DFT results

compound, space group, system, method, remark, result
monoclinic Ga₂O₃, -, "substitutional Bi impurity at the Ga site (BiGa), charge +1, spin 1/2, on the Ga site with 6 O at a mean 2.00 Å, about Cs symmetry, nucleus: O with 3 Ga at 1.89 to 2.13 Å and 1 Bi at 2.20 Å, 2.2 Å from the atom with the most spin", r²SCAN on HSE06 geometries, -, net unpaired spin inside the atomic Voronoi polyhedron 0.100 electrons
Si, -, "Zn–Ni defect pair (Zn_Si–Niᵢ), charge -1, spin 1/2, about Cs symmetry, nucleus: Si with 4 Si at 2.36 Å, 8.01 Å from the atom with the most spin, mean of 2 alike", DD-PBE0 on HSE06 geometries, -, net unpaired spin inside the atomic Voronoi polyhedron 0.012 electrons
4H-SiC, #186, "substitutional Ru impurity at the Si site (RuSi), 4H polytype, charge +1, spin 1/2, on the hexagonal site of Si, about C1 symmetry, nucleus: Ru with 4 C at 1.95 to 1.97 Å, part of the defect and with the most spin", PBEsol on HSE06 geometries, sensitive to the k-mesh, net unpaired spin inside the atomic Voronoi polyhedron 0.565 electrons
rutile SnO2, P42/mnm, "Cd on Sn's site, charge +1, spin 3/2, about C1 symmetry, nucleus: Sn with 6 O at 2.01 to 2.11 Å, 2.11 Å from the atom with the most spin, mean of 2 alike", r²SCAN on HSE06 geometries, -, net unpaired spin inside the atomic Voronoi polyhedron -0.007 electrons
monoclinic HfO2, P21/c, "Zr on Hf's site next to interstitial H, charge 0, spin 1/2, about C1 symmetry, nucleus: Zr with 7 O at 2.14 to 2.25 Å and 1 H at 2.34 Å, part of the defect and with the most spin", DD-PBE0 on HSE06 geometries, this charge is never the stable one, net unpaired spin inside the atomic Voronoi polyhedron 0.471 electrons
ordered Hf₀.₅Zr₀.₅O₂, #7, "Al–F defect pair (AlZr–FO), polar orthorhombic phase, Hf and Zr in alternate (001) planes, charge -1, spin 1/2, on the O site with 1 Hf and 2 Zr at a mean 2.11 Å, about C1 symmetry, nucleus: Hf with 7 O at 2.05 to 2.25 Å, 3.44 Å from the atom with the most spin", HSE06, -, net unpaired spin inside the atomic Voronoi polyhedron 0.016 electrons; s-orbital spin population in the atom's PAW sphere 0.001 electrons; d-orbital spin population in the atom's PAW sphere 0.014 electrons
monoclinic ZrO₂, #14, "Ca–Cl defect pair (CaZr–ClO), charge -2, spin 1/2, on the O site with 3 Zr at a mean 2.09 Å, about C1 symmetry, nucleus: Zr with 6 O at 2.05 to 2.29 Å and 1 Cl at 2.47 Å, with the most spin", PBEsol on HSE06 geometries, -, net unpaired spin inside the atomic Voronoi polyhedron 0.306 electrons
HfSiO₄, #141, "Ti–vacancy defect pair (TiHf–VSi), charge -3, spin 1/2, about Cs symmetry, nucleus: Si with 4 O at 1.62 to 1.63 Å, 3.72 Å from the atom with the most spin", r²SCAN on HSE06 geometries, -, net unpaired spin inside the atomic Voronoi polyhedron 0.011 electrons
C, Fd-3m, "Al on C's site next to Al on C's site, charge +1, spin 1/2, about Cs symmetry, nucleus: C with 3 C at 1.49 to 1.63 Å and 2 Al at 1.79 to 2.26 Å, 4.17 Å from the atom with the most spin", r²SCAN on HSE06 geometries, -, net unpaired spin inside the atomic Voronoi polyhedron 0.035 electrons
rutile (TiO₂), -, "substitutional Ta impurity at the Ti site (TaTi), charge 0, spin 1/2, about C2v symmetry, nucleus: O with 3 Ti at 1.86 to 2.03 Å, 2.03 Å from the atom with the most spin, mean of 2 alike, the higher in isotropic coupling's size of 2 such", r²SCAN on HSE06 geometries, the defect's images may have set the spin's place, net unpaired spin inside the atomic Voronoi polyhedron 0.009 electrons
alpha-quartz SiO2, P3221, "Al on Si's site next to S on O's site, charge +2, spin 1/2, about C1 symmetry, nucleus: S with 1 O at 1.58 Å and 1 Si at 2.35 Å, part of the defect and with the most spin", PBEsol on HSE06 geometries, -, net unpaired spin inside the atomic Voronoi polyhedron 0.667 electrons
zinc blende Si₀.₅Ge₀.₅, #216, "substitutional Pd impurity at the Si site (PdSi), an ordered alloy, charge -1, spin 1/2, about C1 symmetry, nucleus: Ge with 4 Si at 2.40 to 2.41 Å, 6.13 Å from the atom with the most spin", HSE06, not the lowest state that a search found; the ground state is unsure; sensitive to the k-mesh, net unpaired spin inside the atomic Voronoi polyhedron 0.029 electrons; s-orbital spin population in the atom's PAW sphere 0.004 electrons; site-projected net spin of p character (PAW sphere) 0.015 electrons; d-orbital spin population in the atom's PAW sphere 0.001 electrons